D03 GaMn3, pressurized to 1.5 GPa | r2SCAN (remark: doubtful: the cell isn't fully relaxed) | net magnetization 0.53 μ_B/atom; vs measured: GaMn3 (cubic D0_3, Fm-3m): saturation moment per atom = 0.133 μB (film, 300 K, on V-buffered MgO, possible atomic disorder)
VMo2Se2Te4 (space group No. 156), +2% equibiaxial strain in (0001) | revTPSS | net magnetization 0.12 μ_B/atom
Sn2Co4CuMn (space group No. 123), +1.5% biaxial (001) strain at constant perpendicular cell length | PBEsol | net magnetization 0.72 μ_B/atom
PdCo4 (space group I4/m) | BEEF-vdW | net magnetization 1.40 μ_B/atom
AgRuF6 (space group No. 148) | PBEsol+SOC | net magnetization 0.37 μ_B/atom
NbTi2Te4 (space group No. 12), +2.25% equibiaxial strain in (001) | HSE06 | net magnetization 0.44 μ_B/atom
Pd5FeSb (space group No. 123), uniaxially strained by -1.5% along [110] | HSEsol | net magnetization 0.00 μ_B/atom
Nd3FeSn (space group Pm-3m) | PBEsol (remark: doubtful) | net magnetization 1.92 μ_B/atom
PtNi (space group Pmmn) | PBEsol+SOC | net magnetization 0.48 μ_B/atom; vs measured: PtNi (disordered, Fm-3m): saturation moment per atom = 0.25 μB (disordered, vibrating sample magnetometer)
PdFe5 (space group No. 164) | PBEsol | net magnetization 2.20 μ_B/atom
NiSr2O2Br2 (space group No. 139), ferromagnetic configuration | HSE06+D3(BJ) (remark: doubtful: the run may have ended in a false, metastable or unconverged electronic or spin state) | net magnetization 0.00 μ_B/atom
D022 VPd3 (space group I4/mmm) | PBEsol | net magnetization 0.08 μ_B/atom
Al3IrFe2 (space group No. 123) | PBEsol | net magnetization 0.19 μ_B/atom
Al7Fe2Mn2 (space group No. 12) | r2SCAN | net magnetization 0.80 μ_B/atom
paramontroseite VO2 (space group Pnma), -2.4% biaxial strain in the (010) plane | r2SCAN | net magnetization 0.33 μ_B/atom
TiNaSe2 (space group No. 15) | PBEsol (remark: doubtful: it relaxed to a cell whose proportions differ from the given one's by over 8%) | net magnetization 0.25 μ_B/atom